Relaxed structures from a DFT study of cleavage through a sheet of P on Mo sites in the (100) plane of Mo (Im-3m); 2.52 P per nm² or 1 per 4 primitive cells of the plane, neutral cell, cut between atomic planes 1.58 Å apart

They can include metastable forms, forms that only their symmetry keeps from distorting, and reference structures, such as a clean host or a free molecule. Many lattices were held, and may come from another functional. Learned potentials proposed many of the starting structures, and made any amorphous part.

A slab (39 Mo and 1 P atoms), relaxed in r2SCAN with the first 8 atoms held:
40
Lattice="6.3028 0 0 0 6.3028 0 0 0 26.7" pbc="T T F"
Mo 1.576 1.576 12.553
Mo 4.727 1.576 12.553
Mo 1.576 4.727 12.553
Mo 4.727 4.727 12.553
Mo 0 0 14.128
Mo 3.151 0 14.128
Mo 0 3.151 14.128
Mo 3.151 3.151 14.128
Mo 1.405 1.403 6.359
Mo 4.907 1.749 6.359
Mo 4.557 4.556 6.361
Mo 1.746 4.908 6.359
Mo 3.163 0.011 7.791
Mo 3.146 3.145 7.792
Mo 0.012 3.163 7.792
Mo 6.296 6.296 7.791
Mo 1.576 1.576 9.407
Mo 4.732 1.58 9.408
Mo 1.581 4.732 9.408
Mo 4.728 4.728 9.409
Mo 0.003 0.002 10.954
Mo 3.15 3.149 10.955
Mo 0 3.155 10.955
Mo 3.156 6.302 10.955
Mo 1.578 1.578 15.711
Mo 4.724 1.578 15.725
Mo 1.577 4.724 15.722
Mo 4.724 4.724 15.733
Mo 6.293 3.16 17.247
Mo 3.163 6.296 17.242
Mo 6.292 6.295 17.226
Mo 3.152 3.151 17.316
Mo 1.551 1.548 18.83
Mo 4.755 1.557 18.921
Mo 1.558 4.758 18.901
Mo 4.742 4.743 18.983
P 3.078 3.095 20.151
Mo 3.113 0.151 20.259
Mo 0.201 3.12 20.271
Mo 6.253 6.26 20.262

A slab (39 Mo and 1 P atoms), relaxed in r2SCAN with the first 8 atoms held:
40
Lattice="6.3028 0 0 0 6.3028 0 0 0 26.7" pbc="T T F"
Mo 1.576 1.576 12.553
Mo 4.727 1.576 12.553
Mo 1.576 4.727 12.553
Mo 4.727 4.727 12.553
Mo 0 0 14.128
Mo 3.151 0 14.128
Mo 0 3.151 14.128
Mo 3.151 3.151 14.128
Mo 1.404 1.403 6.359
Mo 4.906 1.748 6.36
Mo 4.557 4.555 6.361
Mo 1.748 4.907 6.359
Mo 3.162 0.011 7.793
Mo 3.144 3.145 7.793
Mo 0.011 3.163 7.792
Mo 6.296 6.296 7.792
Mo 1.575 1.576 9.408
Mo 4.731 1.58 9.409
Mo 1.58 4.731 9.408
Mo 4.728 4.728 9.409
Mo 0.001 0.003 10.954
Mo 3.154 0 10.955
Mo 3.15 3.15 10.955
Mo 6.302 3.156 10.955
Mo 1.578 1.579 15.713
Mo 4.724 1.577 15.719
Mo 1.578 4.724 15.728
Mo 4.724 4.725 15.733
Mo 6.299 3.164 17.237
Mo 6.298 6.291 17.225
Mo 3.151 3.154 17.317
Mo 3.156 6.292 17.25
Mo 1.546 1.554 18.842
Mo 4.759 1.558 18.878
Mo 1.555 4.753 18.941
Mo 4.747 4.745 18.973
P 3.124 3.07 20.149
Mo 0.077 3.111 20.248
Mo 3.134 0.228 20.279
Mo 6.279 6.256 20.259

A periodic cell of the crystal with a sheet of the guest (Mo39P), relaxed in r2SCAN with its height free:
{"group": "P4/mmm", "cell": {"a": 6.303, "c": 15.713}, "sites": [["Mo", "1b", 0, 0, 0.5], ["Mo", "2e", 0, 0.5, 0.5], ["Mo", "2g", 0, 0, 0.1015], ["Mo", "2g", 0, 0, 0.3017], ["Mo", "2h", 0.5, 0.5, 0.1013], ["Mo", "2h", 0.5, 0.5, 0.3014], ["Mo", "4i", 0, 0.5, 0.1001], ["Mo", "4i", 0, 0.5, 0.3007], ["Mo", "4j", 0.2499, 0.2499, 0], ["Mo", "8r", 0.2498, 0.2498, 0.2007], ["Mo", "8r", 0.2504, 0.2504, 0.4007], ["P", "1d", 0.5, 0.5, 0.5]]}
